DFT results

With DFT-HSE06, we obtain for a Sb atom occupying a Si lattice site in In₂Ag₂SiS₆ [#9] (1/4 substitution) (remark: doubtful: it includes the strain energy of another functional's geometry) a substitution energy of 3.45 eV.